Simulation summary

Calculations on the nearest metal to an H on metal at interstitial H (charge -1) in a-In–Ga–Zn–O with cation ratio In:Ga:Zn = 3:1:1 with LAK ΔSCF on r²SCAN geometries (remark: not checked against measurements; a learned potential made the glass; some sites include a lasting rearrangement of the glass; most sites probably have a lower form) yield a scatter (1σ) of the core-level Zn 2p binding-energy shift (over 11 sites where that is Zn) of 0.17 eV.